crystal, space group, system, theory, remark, result
zinc-blende SiGe, -, "Cu interstitial (Cuᵢ), an ordered alloy, charge 0, spin 1/2, about Td symmetry, nucleus: Cu with 4 Si at 2.45 Å and 6 Ge at 2.80 to 2.81 Å, part of the defect and with the most spin", PBEsol on HSE06 geometries, not checked against measurements; probably depends on the cell's size, quadrupole coupling eQVzz/h of ⁶³Cu 0.00 MHz
gas-phase reaction Ti(OMe)4 + HF → TiF(OMe)3 + MeOH, -, -, PBE0-D3(BJ), -, magnitude of the transition state's imaginary frequency 376 cm-1; F-H distance in the transition state (breaking bond) 1.118 Å; Ti-O distance in the transition state (breaking bond) 1.969 Å; O-H distance in the transition state (forming bond) 1.217 Å; Ti-F distance in the transition state (forming bond) 2.253 Å
reaction Ru(tmm)(CO)3* → Ru(CO)3* + tmm* on Ru(0001) precovered with 5.0 O per nm², -, "1.59 nm² cell, tmm: trimethylenemethane", optB88-vdW//rev-vdW-DF2, the same calculation in rev-vdW-DF2 missed its lab check on clean surfaces' barriers; DFT didn't follow the whole path, activation barrier from the adsorbed reactant 0.66 eV; energy of the transition state relative to the gas-phase reactant -1.72 eV
(111)-oriented silicon in which every top surface atom carries one H atom, -, "etch step (*Si)SiCl3 + H2O(g) → *SiH + SiCl3(OH)(g) (H2O breaking the last Si-Si back bond), simulation box with 1.15 nm² in-plane area", transition-state theory on HSE06-D3(BJ)//r²SCAN+rVV10, r2SCAN+rVV10 missed its lab check on barriers, "log10 of the rate of crossing the barrier in s⁻¹ (from the gas at 1 Torr, per free site, 25 °C) -25.4; log10 of the rate of crossing the barrier in s⁻¹ (from the gas at 1 Torr, per free site, 250 °C) -13.5; log10 of the rate of crossing the barrier in s⁻¹ (from the gas at 1 Torr, per free site, 600 °C) -7.0; log10 of the rate constant of crossing the barrier in s⁻¹ (from the adsorbed state, 25 °C) -19.8; log10 of the rate constant of crossing the barrier in s⁻¹ (from the adsorbed state, 250 °C) -7.0"
the reactant complex of the gas-phase reaction MoO2Br2 + Si(OSiH3)3 → MoO2Br + SiBr(OSiH3)3, -, "doublet; second reactant: a molecular model of an E′ centre, which is a threefold Si with an unpaired electron; surface modeled: silica", r²SCAN-D4//ωB97X-D3(BJ), not checked against measurements, enthalpy at 298 K relative to the separated reactants -23.3 kJ/mol
(310) twin boundary of MnP-structured NiSi, -, -, RPBE, not checked against measurements, grain boundary energy 0.774 J/m²
am-InGaZnO₄, -, "Zn atom (neighbours O at 1.89, 2.01 and 2.10 Å; H at 1.66 Å; nearest metal Ga at 3.02 Å; 1.66 Å from the defect) at an O vacancy holding one H (charge -1; as H on metal; the missing O was bonded to 1 Ga and 2 Zn; nearest metals Ga at 1.8 Å, Zn at 2.1 Å, In at 2.5 Å, Zn at 3.0 Å and Zn at 3.4 Å)", LAK on r²SCAN geometries, "such values missed their lab check; a learned potential made the glass; metals trap two of the electrons, and in HSE06 such forms are almost never as stable as charge +1; includes a lasting rearrangement of the glass", quadrupole coupling C_Q of ⁶⁷Zn -22.3 MHz; field-gradient asymmetry η 0.69
adsorbate-free TiN(100), -, "reaction MoCl5 → MoCl4* + Cl* (dissociative adsorption), slab model with a 1.16 nm² lateral cell", RPBE//r²SCAN+rVV10, not checked against measurements; its electronic state is in doubt, adsorption energy before reaction (negative if bound) -3.86 eV
free pair of neutral sulfur and tungsten atoms, -, "lowest electronic state found, positive when W carries the partial positive charge", scalar-relativistic r²SCAN, -, dipole moment (1.2 Å apart) -0.87 D; dipole moment (1.3 Å apart) -0.48 D; dipole moment (1.4 Å apart) 0.13 D; dipole moment (1.5 Å apart) 0.52 D; dipole moment (1.6 Å apart) 0.81 D; dipole moment (1.8 Å apart) 1.34 D
gaseous NbF3, -, name: niobium trifluoride, ωB97M-V//ωB97X-D3(BJ), "the singlet is spin-contaminated, so the true gap may differ much; a ground state's spin is unsure", electronic energy of the singlet relative to the triplet 0.06 eV
bare wz-ZnO(10-10), -, "reaction Zn* + 2 HCl(g) + PMe3(g) → Zn vacancy holding 2 H + ZnCl2(PMe3)(g) at a top Zn atom (originally bonded to 3 O), periodic surface cell, 1.34 nm² in area", RPBE//r²SCAN+rVV10, not checked against measurements, overall reaction energy per atom removed -2.34 eV
low quartz (SiO₂), -, "native O interstitial adjacent to Ge on the Si site (Oᵢ–Ge_{Si}), charge -1, spin 1/2, about C1 symmetry, nucleus: Ge with 5 O at 1.76 to 1.91 Å, part of the defect, 1.91 Å from the atom with the most spin", HSE06, the isotropic part lacks core polarization, principal ⁷³Ge hyperfine value (smallest in size) 37.8 MHz; principal ⁷³Ge hyperfine value (middle in size) 39.5 MHz; principal ⁷³Ge hyperfine value (largest in size) 42.3 MHz
free pair of neutral tin and lead atoms, -, "lowest electronic state found, unrestricted calculation", scalar-relativistic r²SCAN, -, net number of unpaired spins (1 Å apart) 0.00; net number of unpaired spins (1.1 Å apart) 0.00; net number of unpaired spins (1.2 Å apart) 0.00; net number of unpaired spins (1.3 Å apart) 0.00; net number of unpaired spins (1.4 Å apart) 0.00; net number of unpaired spins (1.5 Å apart) 0.00
*SiBrCl₂ → *SiCl₂ + *Br on Mo₅Si₃(110) (Si-terminated), -, -, optB88-vdW//rev-vdW-DF2, the same calculation in rev-vdW-DF2 missed its lab check, activation barrier from the adsorbed reactant 0.18 eV
elementary step Ir(CH₂CHCH₂)(CO)* + * → Ir(CO)* + CH₂CHCH₂* on Ir(111), -, -, rev-vdW-DF2, -, Ir-C distance in the transition state (breaking bond) 2.79 Å; magnitude of the transition state's imaginary frequency (rigid slab) 38 cm-1; net Bader charge on the adsorbate in the transition state -0.08 e; zero-point correction to the forward barrier -0.06 eV
β-Ga₂O₃, "C2/m, no. 12", "Ge on the Ga site adjacent to C on the O site (Ge_{Ga}–C_{O}), charge +1, on the O site with 3 Ga at 1.84 to 1.94 Å and the Ga site with 4 O at 1.84 to 1.87 Å, atom: Ga with 5 O at 1.95 to 2.20 Å and 1 C at 2.00 Å, 2.0 Å from the defect", r²SCAN ΔSCF, "such values missed their lab check, which had only other elements", core-level Ga 2p binding-energy shift (relative to the same site in the perfect crystal) -0.08 eV; core-level Ga 2p binding-energy shift (relative to the mean over Ga's sites in the perfect crystal) -0.12 eV; initial-state part of the Ga 2p shift (relative to the same site in the perfect crystal) 0.14 eV; final-state (screening) part of the Ga 2p shift (relative to the same site in the perfect crystal) -0.22 eV
loss of I⁻ from GeBrI₂ on gas-phase electron attachment to leave neutral GeBrI, -, -, CCSD(T)//ωB97X-D3(BJ), not checked against measurements, thermochemical threshold energy at 0 K -2.03 eV
amorphous In-Ga mixed oxide with a molar In-to-Ga ratio of 1:5, -, "O atom (bonded to 3 Ga; 3.05 Å from the defect) (the higher in coupling of 2 such) at an O vacancy (charge 0; the missing O was bonded to 3 Ga; nearest metals Ga at 1.5 Å, Ga at 1.6 Å, Ga at 2.3 Å, In at 3.1 Å and Ga at 3.4 Å)", HSE06 on r²SCAN geometries, such values missed their lab check; a learned potential made the glass, quadrupole coupling C_Q of ¹⁷O 7.55 MHz
c-Si (Fd-3m) at a substitutional In doping level of 2.3×10²⁰ cm⁻³ (atomic fraction 0.463%), -, "neutral dopants in a periodic supercell, undoped r2SCAN lattice parameters, without SOC", r2SCAN, not checked against measurements, number of free holes per dopant 1
KB₆, "Pm-3m, no. 221", cell and coordinates from the r²SCAN meta-GGA, r²SCAN + Boltzmann transport with a constant mean free path, this method missed its lab check, ordinary weak-field Hall coefficient at 295 K (negative if electron-like) 3.50 ×10⁻¹⁰ m³/C
"amorphous Si₂N₂O surface bearing 1.7 NH₂ groups, 3.4 OH groups and 3.4 NH groups per square nanometer", -, "etch step (*NH)2(*O)SiF + HF(g) + H2O(g) → (*NH)2SiF2 + *OH + H2O(g) (HF breaking the Si-O back bond, with H2O as the proton's relay), before its 1.64 Å bond breaks, the reacting Si has bonded neighbors F at 1.59 Å, O at 1.64 Å and N at 1.69 and 1.71 Å, simulation cell area 1.18 nm²", r²SCAN+rVV10, "one patch of a glass that a learned potential made; one site of one small amorphous model; the surface is metastable, as it has a lower form", "Si-F distance at the transition state (a bond that the reaction forms) 1.72 Å; O-H distance at the transition state (a bond that the reaction forms, shorter of two) 1.07 Å; O-H distance at the transition state (a bond that the reaction forms, longer of two) 1.92 Å; F-H distance at the transition state (a bond that the reaction breaks) 1.30 Å; O-H distance at the transition state (a bond that the reaction breaks) 1.01 Å; Si-O distance at the transition state (a bond that the reaction breaks) 1.89 Å"
O vacancy near the interface in HfO₂/SiO₂/Si(001), -, "0.1 Å into the amorphous HfO2 from interface 2, the first interface of SiO2 with HfO2, at a site bonded to 2 Hf + 1 Si", r2SCAN, one site in one model; one charge is only metastable; the glass itself may hold the carrier; a nearby site is lower; a lower state of another sort isn't counted; not converged with the cell's size; the same calculation in HSE06 missed its lab check, transition level above valence band of Si (0/-1) 1.18 eV
the reaction Al(CH3)3Br* + TiBr3* → Al(CH3)2Br* + Ti(CH3)Br3* on Al-terminated Al3Ti(110), -, -, harmonic transition-state theory on RPBE//rev-vdW-DF2, "an adsorbate has partly split; close to its periodic image, so may depend on the cell's size; the saddle is only one stage's, and another may be higher; DFT didn't follow the whole path", "log10 of the backward rate constant in s⁻¹ (300 °C, per site at unit coverages) 7.6"
wet-etch step in which aqueous HF₂⁻ breaks the Si-Ge bond of the SiGe cluster model SiH₂F-GeH₃, -, "3 additional explicit water molecules, 1 M etchant, associative mechanism", ωB97M-V/C-PCM//B3LYP-D4, this method missed its lab check; ωB97M-V's barriers for Ge and SiGe are far above those from measured etch rates, "Gibbs energy barrier at 25 °C (largest rise from the reactants or any minimum reached first) 43.3 kJ/mol; log10 of the Eyring rate per bond in s⁻¹ (25 °C, 1 mol/L of etchant) 5.2"